First-principles data

Crystal	Case	Method	Remark	Result
a-Si3N4 surface bearing 4.3 NH2 groups and 4.3 NH groups per nm²	reaction C7H5O2* + H* → C6H6 + CO2* at a full inhibitor layer of benzoic acid (bound by PhCOOH + NH2* → C7H5O2* + NH3; 4.3 per nm²), 1.16 nm² cell	rev-vdW-DF2//r2SCAN+rVV10	r2SCAN+rVV10 missed its lab check on layers' densities and losses; its edge-sharing tetrahedra may be unusually reactive; one patch of a glass that a learned potential made; the slab has a lower form	energy barrier 3.62 eV; reaction energy excluding product desorption 0.24 eV; ΔE_r (gaseous product desorbed) 0.74 eV; gaseous product desorption energy 0.50 eV
Si(100)-(2×1), with one Cl on each dimer atom	etch step (*Si)2SiCl2 → the surface without it + SiCl2(g) (SiCl2 leaving; once the site has reacted with 1 HCl), 1.18 nm² cell	RPBE//r2SCAN+rVV10	r2SCAN+rVV10 missed its lab check on barriers; includes the strain of a crowded layer	reaction barrier 1.71 eV; reverse reaction barrier with the products still adsorbed 0.13 eV; overall barrier height with desorption, max(E_j − E_i) for state j after state i 1.71 eV
amorphous ZrSiO4	reaction Si-O + H2O → Si-OH + H-O of one molecule with one Si-O bond, mean over 3 typical bonds	PBE0-D3(BJ) on r2SCAN+rVV10 geometries	barely checked against measurements; a learned potential made the glass; probably about 0.2 eV too low, to judge by coupled cluster on molecules; the search is unsure in glasses with a metal; at some sites the attacked bond doesn't fully break; includes the molecule's move from another atom, where it may react more easily; at some sites a higher saddle may lie on the way; at some sites the H passes by way of another atom	energy barrier relative to the most stable pre-reaction complex at the bond 2.25 eV
Si0.5Ge0.5(100)-2×1 capped with one H per dimer atom	etch step H2O2(g) → H2O (near the surface, with no covalent bond to it) + O (on its neighbour Ge and the site's own Si), with the surface's Ge-Si parted (the first reaction of H2O2 near the Si-Ge dimer bond of (*Ge)2(*GeH)SiH), at a site where one Si atom starts bonded to H at 1.49, Ge at 2.38, Ge at 2.39, Ge at 2.44 Å, 1.22 nm² cell	RPBE//r2SCAN+rVV10	r2SCAN+rVV10 missed its lab check on barriers; another bond may react more easily; one random arrangement of the alloy	activation energy from the adsorbed state 0.84 eV; apparent activation barrier relative to the separated reactants 0.94 eV; reverse reaction barrier 4.20 eV; overall activation energy, taken as the largest climb from any state to a later one 0.94 eV
hydroxylated m-HfO2(-111) with 2.3 terminal and 2.3 bridging OH groups per nm²	reaction O-Hf(MeCp)2(OMe)* + H2O → O-Hf(MeCp)2(OH)* + MeOH (co-reactant's ligand exchange; following O-H* + Hf(MeCp)2Me(OMe) → O-Hf(MeCp)2(OMe)* + CH4; the grafted Hf is bonded to one O of the surface), 1.31 nm² cell	ωB97M-V//r2SCAN+rVV10	r2SCAN+rVV10 missed its lab check on barriers; a higher saddle may lie on the way; the barrier may be largely the molecule's release from another site	activation energy from the adsorbed state 1.79 eV; relative energy of the transition state (zero = separated reactants) 0.52 eV; reverse activation barrier measured from the adsorbed final state 1.05 eV
amorphous SiO2 with 4.1 OH per nm²	etch step (*O)3Si(OH) + FNO(g) → (*O)3SiF + OH(NO)(g) (FNO replacing OH), at a site where one Si atom starts bonded to O at 1.59, O at 1.61, O at 1.64, O at 1.65 Å, 1.45 nm² cell	RPBE//r2SCAN+rVV10	r2SCAN+rVV10 missed its lab check on barriers; a lower path may exist; one patch of a glass that a learned potential made; one site of one small amorphous model; the saddle may be that of another motion; the surface is metastable, as it has a lower form	activation energy from the adsorbed state 0.97 eV; apparent activation barrier relative to the separated reactants 0.83 eV; reverse reaction barrier with the products still adsorbed 1.16 eV; overall barrier height with desorption, max(E_j − E_i) for state j after state i 1.04 eV
hydroxylated (-111) surface of monoclinic ZrO2, with 4.5 bridging OH groups per nm²	reaction O-H* + Ru(dmpd)2 → O-Ru(dmpd)* + Hdmpd (Ru(dmpd)2 = bis(2,4-dimethylpentadienyl)ruthenium), 1.33 nm² cell	ωB97M-V//r2SCAN+rVV10	r2SCAN+rVV10 missed its lab check on barriers	activation barrier from the adsorbed state 1.51 eV; ΔE_TS (vs. separated reactants) 0.29 eV
hydroxylated (0001) surface of α-Al2O3 with a bridging OH density of 15.3 nm⁻²	reaction O-AlMe2* + H2O2 → O-AlMe(OMe)* + H2O (oxidant's insertion; following O-H* + AlMe3 → O-AlMe2* + CH4; the grafted Al is bonded to one O and one OH of the surface), 1.37 nm² cell	RPBE//r2SCAN+rVV10	not checked against measurements	activation energy from the adsorbed state 0.16 eV; relative energy of the transition state (zero = separated reactants) 0.23 eV; reverse activation barrier measured from the adsorbed final state 4.16 eV; overall kinetic barrier for reaction and desorption (largest cumulative climb between any state and a later one) 0.30 eV
4H-SiC(000-1), otherwise H-terminated	reaction SiH3* → SiH2* + H* (decomposition of an adsorbed fragment; the group's H moves to a surface C atom that is two bonds from its site) at two neighbouring top atoms (C-SiH3 and bare C), 0.98 nm² cell	RPBE//r2SCAN+rVV10	r2SCAN+rVV10 missed its lab check on barriers	energy barrier 0.64 eV; E_a,rev 1.11 eV
bare Mo(110) slab	reaction MoCl5 → MoCl4* + Cl* at a full inhibitor layer of methanethiol (bound by MeSH → CH3S* + ½ H2; 7.8 per nm²), 1.54 nm² cell	optB88-vdW//r2SCAN+rVV10	not checked against measurements; an unconfirmed saddle; the adsorbed precursor is ionized, so this holds only at about one per cell	activation barrier from the adsorbed state 1.46 eV